Simulation summary

At the DFT-r2SCAN level, cubic Li4Mg3Bi [Im-3m, #229] (remark: doubtful: the cell and its end members may not have kept one structure) shows an energy relative to the composition-weighted average of LiBi and LiMg in their P4/mmm forms of -63.55 meV per atom.